{"compound": "In2Ga2TeSe3", "system": "nanosheet", "method": "DFT (LDA)", "remark": "doubtful: it includes the strain energy of another functional's geometry", "mixing enthalpy ΔH_mix with respect to InGaSe2 and InGaTe2 in the same 2D structure [meV/atom]": -2.051}